First-principles data

Crystal, Case, Functional, Remark, Result
"bare NiSi(010), in the setting Pnma, whose b is the shortest axis", "Cl atom (in Cl3Nb; bonded to Nb, and to Si of the surface; Cl-Nb 2.54 Å, Cl-surface Si 2.28 Å) of reacted NbCl5 (split into Cl3Nb (on Ni and Si), Cl (on Si) and Cl (on Ni and Si)), coverage 0.89 per nm²", r2SCAN ΔSCF on r2SCAN+rVV10 geometries, "not checked against measurements; the thin slab distorts; the surface is metastable, as it has a lower form; other products may be lower", "ΔE_B(Cl 2p3/2) + Φ(adsorbate-free surface), relative to the average over 5 Cl bonded to Nb in gaseous NbCl5 -2.24 eV; initial-state part of the Cl 2p3/2 shift (relative to Cl bonded to Nb in gaseous NbCl5, a mean over 5 such atoms, after adding the adsorbate-free surface's work function) 0.07 eV; final-state (screening) part of the Cl 2p3/2 shift (relative to Cl bonded to Nb in gaseous NbCl5, a mean over 5 such atoms, after adding the adsorbate-free surface's work function) -2.31 eV"
"aqueous cleavage of the Si-O bond of Si(OH)-O at a corner of the cage Si4O6, whose other corners bear H (a cluster model of SiO2) by water (helped by H3PO4)", "extra explicit waters: 3, etchant: 1 M, mechanism: associative, path: alternative to the lowest found", PBE0-D3(BJ)/SMD//B3LYP-D4, this method missed its lab check, largest free energy barrier at 25 °C measured from the reactants or any preceding minimum 63.6 kJ/mol